Simulation summary

GaN with dual cation substitution by Sr (8.33%) and Ge (8.33%) in the layered-hexagonal (h-BN-type) phase, layers held planar, fully relaxed Ga$_{40}$Sr$_{4}$Ge$_{4}$N$_{48}$ supercell, one special quasi-random structure; PBEsol (remark: not checked against measurements); ΔE relative to wurtzite 422.2 meV per formula unit
Sr+Si co-substituted rocksalt AlN (cation-site fractions: 4.17% Sr, 4.17% Si), fully relaxed Al$_{44}$Sr$_{2}$Si$_{2}$N$_{48}$ supercell, one special quasi-random structure; HSE06 on r²SCAN+rVV10 geometries (remark: the same calculation in r2SCAN+rVV10 missed its lab check); ΔE relative to wurtzite 412.0 meV per formula unit
S-doped layered hexagonal Zn$_{0.67}$Mg$_{0.33}$O, held flat, with S on 4.17% of anion sites, fully relaxed Zn$_{32}$Mg$_{16}$O$_{46}$S$_{2}$ supercell, one special quasi-random structure; r²SCAN+rVV10 (remark: not checked against measurements); ΔE relative to wurtzite 68.8 meV per formula unit
Ca+Hf co-substituted rocksalt Al$_{0.75}$Sc$_{0.25}$N (cation-site fractions: 4.17% Ca, 4.17% Hf), fully relaxed Al$_{32}$Sc$_{12}$Hf$_{2}$Ca$_{2}$N$_{48}$ supercell, one special quasi-random structure; PBEsol (remark: the same calculation in r2SCAN+rVV10 missed its lab check); ΔE relative to wurtzite 65.0 meV per formula unit
zinc blende GaN with As on 4.17% of the anion sites, Ga$_{48}$N$_{46}$As$_{2}$ supercell, zero stress; r²SCAN (remark: not checked against measurements); ΔE relative to wurtzite 14.4 meV per formula unit
zinc blende GaN with Be on 4.17% of the cation sites and Hf on 4.17% of the cation sites, stress-free, one quasi-random Ga44Be2Hf2N48 cell; HSE06 on r²SCAN+rVV10 geometries (remark: not checked against measurements); ΔE relative to wurtzite 30.5 meV per formula unit
zinc blende AlN with Sr on 12.5% of the cation sites and Ge on 12.5% of the cation sites, stress-free, one quasi-random Al36Sr6Ge6N48 cell; LDA (remark: not checked against measurements); ΔE relative to wurtzite 29.9 meV per formula unit
As-doped layered hexagonal Al$_{0.67}$Sc$_{0.33}$N, held flat, with As on 4.17% of anion sites, fully relaxed Al$_{32}$Sc$_{16}$N$_{46}$As$_{2}$ supercell, one special quasi-random structure; HSE06 on r²SCAN+rVV10 geometries (remark: not checked against measurements); ΔE relative to wurtzite 148.9 meV per formula unit
layered hexagonal (held flat) GaN with Be on 16.7% of the cation sites and Si on 16.7% of the cation sites, stress-free, one quasi-random Ga32Be8Si8N48 cell; HSE06 on r²SCAN+rVV10 geometries (remark: not checked against measurements); ΔE relative to wurtzite 485.1 meV per formula unit
zinc blende ZnO with Ga on 4.17% of the cation sites and compensating vacancies on 2.08% of the cation sites, stress-free, one quasi-random Zn45Ga2O48 cell; r²SCAN+rVV10 (remark: not checked against measurements); ΔE relative to wurtzite 18.6 meV per formula unit
As-doped layered hexagonal Al$_{0.67}$Sc$_{0.33}$N, held flat, with As on 8.33% of anion sites, fully relaxed Al$_{32}$Sc$_{16}$N$_{44}$As$_{4}$ supercell, one special quasi-random structure; HSE06 on r²SCAN+rVV10 geometries (remark: not checked against measurements); ΔE relative to wurtzite 209.0 meV per formula unit
zinc blende AlN with B on 4.17% of the cation sites and Gd on 4.17% of the cation sites, stress-free, one quasi-random Al44B2Gd2N48 cell; HSE06 on r²SCAN+rVV10 geometries (remark: not checked against measurements); ΔE relative to wurtzite 58.5 meV per formula unit
zinc blende ZnO with Li on 8.33% of the cation sites and Sc on 8.33% of the cation sites, stress-free, one quasi-random Zn40Li4Sc4O48 cell; PBEsol (remark: not checked against measurements); ΔE relative to wurtzite 8.5 meV per formula unit
sphalerite-structure GaN:(Li,Ti) with 12.5 at.% Li and 25 at.% Ti relative to all cations, fully relaxed Ga$_{30}$Ti$_{12}$Li$_{6}$N$_{48}$ supercell, one special quasi-random structure; HSE06 on r²SCAN+rVV10 geometries (remark: not checked against measurements); ΔE relative to wurtzite 95.1 meV per formula unit
sphalerite-structure GaN:(Ca,Sn) with 4.17 at.% Ca and 4.17 at.% Sn relative to all cations, fully relaxed Ga$_{44}$Ca$_{2}$Sn$_{2}$N$_{48}$ supercell, one special quasi-random structure; r²SCAN+rVV10 (remark: not checked against measurements); ΔE relative to wurtzite 28.6 meV per formula unit
rock salt GaN with P on 2.08% of the anion sites, stress-free, Ga48PN47 cell; LDA (remark: the same calculation in r2SCAN+rVV10 missed its lab check); ΔE relative to wurtzite 897.4 meV per formula unit
planar-constrained layered hexagonal phase of AlN with 2.08% of the cations replaced by Ti and 2.08% of the anions by C, fully relaxed Al$_{47}$TiCN$_{47}$ supercell, one special quasi-random structure; PBEsol (remark: not checked against measurements); ΔE relative to wurtzite 172.6 meV per formula unit
sphalerite-structure AlN:(Ga,Lu) with 8.33 at.% Ga and 8.33 at.% Lu relative to all cations, fully relaxed Al$_{40}$Ga$_{4}$Lu$_{4}$N$_{48}$ supercell, one special quasi-random structure; HSE06 on r²SCAN+rVV10 geometries (remark: not checked against measurements); ΔE relative to wurtzite 56.1 meV per formula unit
sphalerite-structure GaN:(Zn,Ge) with 16.7 at.% Zn and 16.7 at.% Ge relative to all cations, fully relaxed Ga$_{32}$Zn$_{8}$Ge$_{8}$N$_{48}$ supercell, one special quasi-random structure; HSE06 on r²SCAN+rVV10 geometries (remark: not checked against measurements); ΔE relative to wurtzite -6.7 meV per formula unit
zinc blende GaN with Dy on 4.17% of the cation sites, stress-free, one quasi-random Ga46Dy2N48 cell; LDA (remark: not checked against measurements); ΔE relative to wurtzite 16.5 meV per formula unit
AlN with dual cation substitution by In (4.17%) and Lu (4.17%) in the layered-hexagonal (h-BN-type) phase, layers held planar, fully relaxed Al$_{44}$In$_{2}$Lu$_{2}$N$_{48}$ supercell, one special quasi-random structure; LDA (remark: not checked against measurements); ΔE relative to wurtzite 195.7 meV per formula unit
layered hexagonal (held flat) Al0.75Sc0.25N with Mg on 8.33% of the cation sites and Zr on 8.33% of the cation sites, stress-free, one quasi-random Al28Sc12Zr4Mg4N48 cell; PBEsol (remark: not checked against measurements); ΔE relative to wurtzite 19.8 meV per formula unit
AlN with dual cation substitution by Be (8.33%) and Ti (8.33%) in the layered-hexagonal (h-BN-type) phase, layers held planar, fully relaxed Al$_{40}$Be$_{4}$Ti$_{4}$N$_{48}$ supercell, one special quasi-random structure; r²SCAN+rVV10 (remark: not checked against measurements); ΔE relative to wurtzite 159.4 meV per formula unit
zinc blende Al0.67Sc0.33N with Zn on 2.08% of the cation sites and Hf on 2.08% of the cation sites, stress-free, one quasi-random Al30Sc16HfZnN48 cell; PBEsol (remark: not checked against measurements); ΔE relative to wurtzite 108.4 meV per formula unit